{"compound": "α-cristobalite SiO2(101) with 4.9 single silanols per nm²", "system": "adsorbed product of the step O-Hf(NEt2)3* + H2S → O-Hf(NEt2)2(SH)* + HNEt2 (earlier: Hf(NEt2)4 binds at O-H and loses NEt2 as HNEt2), coverage 0.61 per nm²", "method": "r2SCAN on r2SCAN+rVV10 geometries", "remark": "the product may have lower forms", "adsorbate-induced vacuum level shift relative to the adsorbate-free surface [eV]": -0.19}
{"compound": "4H-SiC", "system": "Be replacing Si (Be_{Si}), 4H polytype, charge -1, spin 1/2, on the hexagonal site of Si, about Cs symmetry, nucleus: Si with 4 C at 1.86 to 1.90 Å, 1.86 Å from the atom with the most spin", "method": "DFT-HSE06", "remark": "the isotropic part lacks core polarization", "isotropic hyperfine constant a(²⁹Si) [MHz]": 25.3, "A_dip(²⁹Si) (A∥ = A_iso + 2A_dip) [MHz]": 0.59}
{"compound": "short-circuited Mo(110)/ZrO2(001)/Mo(110) capacitor with a polar Pca2_1 film", "system": "8 cation planes thick, bcc Mo strained to fit the film, abrupt single-domain model, polarization counted from cubic fluorite, with 1 O removed for each outermost cation at its top interface, polarized toward the top interface, planes counted from the interface that the polarization points away from", "method": "r2SCAN+rVV10", "remark": "not checked against measurements", "DOS(E_F) of cation plane 1 [per eV per cation]": 0.10, "DOS(E_F) of cation plane 2 [per eV per cation]": 0.0074, "DOS(E_F) of cation plane 3 [per eV per cation]": 0.00047, "DOS(E_F) of cation plane 4 [per eV per cation]": 0.00011, "DOS(E_F) of cation plane 5 [per eV per cation]": 0.00055, "DOS(E_F) of cation plane 6 [per eV per cation]": 0.0069}
{"compound": "monoclinic HfO2", "system": "S–Ta defect pair (S_{O}–Ta_{Hf}), charge -1, spin 1, on the O site with 3 Hf at a mean 2.08 Å, about C1 symmetry, nucleus: Hf with 6 O at 2.04 to 2.34 Å and 1 S at 2.37 Å, 4.41 Å from the atom with the most spin", "method": "DFT-HSE06", "remark": "hardly checked against measurements for such a metal; the isotropic part lacks core polarization", "¹⁷⁷Hf HFC principal value A_ii (lowest in magnitude) [MHz]": 9.62, "¹⁷⁷Hf principal hyperfine coupling constant (middle by magnitude) [MHz]": 10.4, "largest-magnitude principal value of the ¹⁷⁷Hf hyperfine tensor [MHz]": 11.7}
{"compound": "cubic Y2O3", "space_group": "Ia-3", "system": "Si on Y's site next to Zr on Y's site, charge +1, spin 1/2, on the Y site with 6 O at a mean 2.28 Å and the Y site with 6 O at a mean 2.28 Å, about C1 symmetry, nucleus: O with 3 Y at 2.25 to 2.28 Å and 1 Zr at 2.27 Å, 2.27 Å from the atom with the most spin", "method": "PBEsol on HSE06 geometries", "remark": "this charge is never the stable one", "¹⁷O isotropic hyperfine coupling constant [MHz]": -12.0, "anisotropic ¹⁷O hyperfine coupling constant b (A∥ = a + 2b) [MHz]": -3.90, "¹⁷O quadrupole coupling constant [MHz]": -1.16, "local spin population from Voronoi analysis [electrons]": 0.065}
{"compound": "SiO2 on Si(001), model 2", "system": "Si dangling bond (backed by three Si, a model of the Pb1 centre) near the interface, 1.1 Å into the Si from interface 2, total charge 0, reaction: Si• + HF → Si-F + H", "method": "HSE06 + transition-state theory with a kT/h prefactor", "remark": "one path at one site in one model; the released atom ends up bonded, not free; an end point may not be fully relaxed; the products have a lower arrangement; not checked against measurements", "log10(k_rev/s⁻¹) with zero-point energy correction at 125 °C": -4.0, "log10(k_rev/s⁻¹) with zero-point energy correction at 400 °C": 3.1}
{"compound": "CH3C(C)CH* → CH2C(C)CH* + H*, Al/Cu-terminated θ-CuAl2(101)", "method": "harmonic transition-state theory on RPBE//rev-vdW-DF2", "log10 of the forward rate constant in s⁻¹ at 200 °C": -1.9, "log10 of the forward rate constant in s⁻¹ at 300 °C": 0.6, "log10 of the forward rate constant in s⁻¹ at 400 °C": 2.4, "log10 of the reverse rate constant in s⁻¹ at 300 °C, per site at unit coverages": 6.1}
{"compound": "Ge", "space_group": "No. 227", "system": "S substituting for Ge at the 30° Shockley partial, Burgers vector 1/6⟨112⟩, line along ⟨110⟩, glide plane (111), core structure: glide set, with its core atoms paired along the line, one defect per 16.1 Å of line", "method": "HSE06 on r2SCAN geometries", "remark": "the same calculation in r2SCAN missed its lab check in Si; an electronic state is unsure", "segregation energy to the dislocation with E_F at VBM + 0.11 eV, sign chosen so that positive means attraction [eV]": 0.73, "segregation energy to the dislocation with E_F at VBM + 0.61 eV, sign chosen so that positive means attraction [eV]": 1.28}
{"compound": "pristine Rh(111)", "system": "ordered monolayer of the sulfonic acid C6H6O3S (R-SO3H → RSO3* + ½ H2, R = phenyl)", "method": "BEEF-vdW on rev-vdW-DF2 geometries", "remark": "this kind of calculation missed its lab check", "grafting density giving the lowest per-molecule energy (of 3.22, 4.02 and 4.6) [molecules/nm²]": 4.02}
{"compound": "elementary step HCOOH(ad) → HCOO(ad) + H(ad) on acac-modified Ir(111) (ligand density 3.1 nm⁻²)", "system": "1.61 nm² cell, acac: acetylacetonate", "method": "optB88-vdW//rev-vdW-DF2", "remark": "the same calculation in rev-vdW-DF2 missed its lab check on clean surfaces' barriers; the layer has a lower arrangement that the search missed; counts from the reactant's rearranged layer; the top may be too high, as its layer is in a higher form than the reactant's; the search may have missed a lower arrangement of the layer; any barrier to entering the layer is left out", "saddle-point energy with respect to the gaseous reactant [eV]": 0.15}
{"compound": "HfN", "space_group": "No. 225", "system": "Cu dopant at an Hf lattice site, cation-plane coherent TB on (111),", "method": "DFT-r2SCAN", "remark": "not checked against measurements; the reference site may not be converged; a lower structure may be missing", "E_seg at the site nearest the fault plane, negative for binding [eV]": 0.988, "ΔE_seg (most favorable site near the fault, negative = segregation favored) [eV]": 0.119, "Δγ per 1% of sites (dilute random solution estimate) [mJ/m²]": 21.5}
{"compound": "zinc-blende CdTe", "space_group": "No. 216", "system": "Cl–H defect pair (Cl_{Te}–H_{i}), charge 0, Cs symmetry, local vibrational mode: the highest of 4, an asymmetric Cd-H-Cd stretch", "method": "DFT-r2SCAN", "remark": "rough, as the stretch pulls hard on its neighbours", "H→D isotope shift of the defect's harmonic vibrational frequency [1/cm]": -419.1, "H/D wavenumber ratio in the harmonic approximation on deuteration of the defect": 1.411}
{"compound": "amorphous In-Ga-Zn oxide (In:Ga:Zn = 1:4:1)", "system": "O atom (bonded to 1 In and 2 Ga; 3.38 Å from the defect) at an O vacancy (charge 0; the missing O was bonded to 2 Ga and 1 Zn; nearest metals Ga at 1.6 Å, Zn at 1.7 Å, Ga at 2.2 Å, Ga at 2.6 Å and In at 3.3 Å)", "method": "DFT-r2SCAN", "remark": "such values missed their lab check; a learned potential made the glass", "NQCC C_Q for ¹⁷O [MHz]": 4.90, "quadrupolar asymmetry parameter η_Q": 0.36}
{"compound": "In2O3 in the Ia-3 structure with 2.08% substitution of O by Se (9.5×10²⁰ cm⁻³)", "system": "periodic dopants in charge state q = 0, undoped lattice parameters from r2SCAN, w/o SOC", "method": "DFT-r2SCAN", "remark": "not checked against measurements", "doped-to-undoped conduction band velocity ratio at the filling level for one electron per dopant, corrected for supercell band folding": 1, "conduction-band spectral weight after unfolding, at the energy one electron per impurity atom would reach [%]": 96, "fraction of conduction-band weight on selenium at the level one electron per dopant would fill to [%]": 1.5, "wavefunction weight of the undoped conduction band on the replaced atom, at the nominal Fermi level for one electron per impurity atom [%]": 0.9}
{"compound": "the reaction Ru(tmm)(CO)3* → Ru(CH2C(CH)CH2)(CO)3* + H* on Ru(10-15) precovered with 8.9 O per nm²", "system": "1.69 nm² cell, tmm: trimethylenemethane", "method": "optB88-vdW//rev-vdW-DF2", "remark": "the same calculation in rev-vdW-DF2 missed its lab check on clean surfaces' barriers; the layer has a lower arrangement that the search missed; the layer rearranges into a higher form than its reference, and a lower one may exist; the search may have missed a lower arrangement of the layer; the barrier may be too low, as DFT didn't follow the whole path", "saddle-point energy with respect to the gaseous reactant [eV]": -1.33, "change in apparent activation energy relative to the clean surface, both measured from the gas phase [eV]": 2.43}
{"compound": "cubic GaP", "system": "vacancy–H defect pair (V_{P}–H_{i}), charge +1, spin 1/2, about Cs symmetry, nucleus: Ga with 3 P at 2.34 to 2.37 Å, with the most spin", "method": "PBEsol on HSE06 geometries", "remark": "this charge is never the stable one", "local spin population from Voronoi analysis [electrons]": 0.258}